First-principles data

At the r2SCAN level, a Ga atom (bonded to 4 O; 2.61 Å from the defect) at an O vacancy (charge +2; the missing O was bonded to 1 In and 2 Ga; nearest metals In at 2.1 Å, Ga at 2.6 Å, Ga at 2.7 Å, Ga at 2.8 Å and Zn at 3.0 Å) in amorphous form of InGaZnO4 (remark: not checked against measurements; a learned potential made the glass; includes a lasting rearrangement of the glass; without the cell's charged background, about 0.2 eV higher per unit of positive charge; with the core hole its sign may differ) shows an initial-state Ga 1s binding-energy shift (relative to its element's mean in the defect-free film) of -0.07 eV and an initial-state Ga 1s binding-energy shift (relative to the same atom without the defect) of -0.46 eV.